DFT results

Q: What does r2SCAN meta-GGA give for a neutral Sn vacancy in ScZn2Sn [P4/mmm] (Sn-rich) (remark: ends as Zn on Sn's site beside a vacancy of Zn)?
A: The Δμ_tot is 0.0 μ_B.

Q: What does r2SCAN + spin-orbit coupling give for holes in SrInAs [Pnma] (remark: The undoped crystal's own electrons and holes change the coefficient by 10 μV/K or more up to 10²⁰ per cm³ at 300 K, up to 10²⁰ at 600 K and up to 10²⁰ at 900 K, and the second set's often at heavier doping and lower temperature too. Those values, of which some even have their sign reversed, hang on the overlap, and on giving electrons and holes the same relaxation time. r2SCAN can close a real gap. HSE06 gives these bands no gap)?
A: The 600 K Seebeck coefficient when doped to 1e+18 carriers per cubic centimeter is -6 μV/K and the 600 K Seebeck coefficient when doped to 1e+19 carriers per cubic centimeter is -5 μV/K.

Task: estimate the HSE06 with a spin-orbit shift result for the PbI2/HfNCl vdW heterojunction.
Answer: calculated energy gap of HfNCl 3.373 eV and calculated energy gap of PbI2 2.450 eV

Task: estimate the r2SCAN+rVV10 result for Rb2OsBr6 [I4/mmm].
Answer: Os quadrupolar coupling constant CQ (absolute value) 726 MHz and highest Os NQR frequency 363 MHz

Q: What does r2SCAN meta-GGA give for BaPt2Cu [R-3m]?
A: The electric field gradient Vzz at Pt is 32.8 ×10²¹ V/m² and the EFG asymmetry parameter η at the Pt site is 0.00.

Task: estimate the r2SCAN + spin-orbit coupling result for ZnMnWO6 [P4_2nm].
Answer: orbital moment μL of Mn for spins parallel to the c axis -0.018 μ_B and orbital moment of Mn for a-axis magnetisation -0.022 μ_B

Q: What does HSE06 + spin-orbit coupling give for Ba3BiN [P63/mmc]?
A: The intrinsic σ/τ at 600 K is 0.00026 ×10¹⁸ per Ω m s and the intrinsic σ/τ at 900 K is 0.013 ×10¹⁸ per Ω m s.

Q: What does r2SCAN meta-GGA give for VMoIrPt [Pmmm]?
A: The electric field gradient Vzz at Pt is 2.44 ×10²¹ V/m² and the EFG asymmetry parameter η at the Pt site is 0.73.

Q: What does r2SCAN meta-GGA give for the 193Ir Mössbauer spectrum of V9Ir [C2/m]?
A: The quadrupole splitting (QS) at the Ir site is 0.38 mm/s, the electric field gradient Vzz at Ir is 2.47 ×10²¹ V/m² and the EFG asymmetry parameter η at the Ir site is 0.05.

Q: What does r2SCAN + spin-orbit coupling give for BaVMo2O8 [P-3m1]?
A: The MAE density is 0.20 MJ/m³ and the magneto-crystalline anisotropy energy E_MCA is 0.26 meV per magnetic atom.

Task: estimate the r2SCAN meta-GGA result for a Sr–Sr defect pair (Sr_La–Sr_La) in rhombohedral perovskite lanthanum aluminate.
Answer: transition level ε(0/2−) measured from the VBM -0.43 eV

Task: estimate the r2SCAN with HSE06 band edges result for a Nb atom occupying a Ti lattice site (Nb_Ti) in orthorhombic Y2TiO5 [Pnma] (growth conditions most conducive to defect formation).
Answer: E_form (EF at midgap) -0.80 eV